Calculated properties

We ran r2SCAN on near-interface W_Ga plus H in an a-HfO2/a-InGaZnO4 stack (within non-crystalline InGaZnO4, 1.4 Å from interface no. 1) (remark: one site in one model; one charge is only metastable; the glass itself may hold the carrier; includes a wider rearrangement of the stack; an unsure charge correction; not checked against measurements) and found that its transition level above valence band of amorphous InGaZnO4 (+4/+2) is 2.14 eV.